Computed values

trigonal HgCd<sub>3</sub>Se<sub>3</sub>Te [#156] was studied in mTASK, where its calculated bandgap energy equals 0.89 eV.

Within HSE06, monoclinic Mg<sub>4</sub>NiRh [#10] is found to have a calculated bandgap energy of 0.00 eV.

tetragonal SrAgGaN [#129] was studied in v2-sregTM, where its calculated bandgap energy equals 0.00 eV.

monoclinic HfGeO<sub>4</sub> [#12] was studied in HSE06, where its calculated bandgap energy equals 5.46 eV.

rhombohedral CaAgSI [#166] was studied in SCAN, where its calculated bandgap energy equals 1.97 eV.

Within SOGGA11-X, Ga4P3As [P-43m] (on the lattice of Ga4P3Sb) is found to have a calculated bandgap energy of 3.45 eV. Experimentally, GaP0.75As0.25 (alloy, F-43m) has a band gap of 2.12 eV (300 K, indirect, single-crystal epitaxial film, optical measurement).

orthorhombic KInS [#62] was studied in HSE06, where its calculated bandgap energy equals 0.00 eV.

orthorhombic GaAl<sub>5</sub>P<sub>6</sub> [#25] (constrained to the GaAl<sub>5</sub>As<sub>6</sub> lattice) was studied in DD-PBE0, where its calculated bandgap energy equals 2.35 eV.

cubic Mo<sub>3</sub>Sb [#223] was studied in SG4, where its calculated bandgap energy equals 0.00 eV.

Within PBEsol, tetragonal CaPtLi<sub>2</sub> [#123] (constrained to the CaPtAu<sub>2</sub> lattice) is found to have a calculated bandgap energy of 0.00 eV.

rhombohedral Mg<sub>2</sub>AsH [#166] was studied in SCAN, where its calculated bandgap energy equals 0.00 eV.

ScAl2N3 [I-4m2] was studied in DD-r2SCANH, where its calculated bandgap energy equals 4.14 eV.

B3P2Sb [P3m1] was studied in HSE06, where its calculated bandgap energy equals 0.57 eV.

InGaAl2N4 [I-4, tetragonal] ((001) plane strained biaxially by -1.5%) was studied in DD-r2SCANH, where its calculated bandgap energy equals 3.87 eV.

ScNi2Al [P63/mmc] was studied in HSEsol, where its calculated bandgap energy equals 0.00 eV.

Within AM05, orthorhombic La<sub>2</sub>Sc<sub>3</sub>P<sub>4</sub>As [#44] is found to have a calculated bandgap energy of 0.00 eV.